Computed values

formula, symmetry, functional, remark, mixing energy relative to MgMn5Se6 and MgZn5Se6 in the P-62m structure [meV per atom]
ordered Mg0.5Zn1.5MnSe3, P-62m, LDA, doubtful: it includes the strain energy of another functional's geometry, 1.700